Simulation summary

formula, symmetry, case, theory, calculated energy gap [eV]
ordered Ge0.1Si0.9, "I-4, No. 82", -, GFN1-xTB (tight binding), 0.50
ordered W0.5Mo0.5O3, "Imma, No. 74", P = 4 GPa, HSE06@PBE, 1.81